Calculated properties

With DFT (r2SCAN), we obtain for an O atom (bonded to 2 In, 1 Ga and 1 Zn; 2.49 Å from the defect) at an O vacancy holding two H (charge 0; as two H on metals; the missing O was bonded to 2 In, 1 Ga and 1 Zn; nearest metals Ga at 2.1 Å, In at 2.2 Å, Zn at 2.3 Å, In at 2.5 Å and Zn at 3.2 Å) in amorphous InGaZnO4 (remark: not checked against measurements; a learned potential made the glass; with the core hole its sign may differ) an O 1s binding energy shift in the initial-state approximation, relative to the O mean in the pristine film of -0.27 eV and an initial-state ΔBE(O 1s) vs. the same atom without the defect of 0.02 eV.